## orthorhombic Y2NiAg [Amm2, no. 38], +4.5% shear, axes [001] and [100]
HSE06 results
density of states within about 0.2 eV of the Fermi level: 0.526 states/eV per atom
mean Fermi velocity: 4.836 10⁵ m/s
energy relative to the unstrained cell: 3.754 meV/atom
shear stress: 1.152 GPa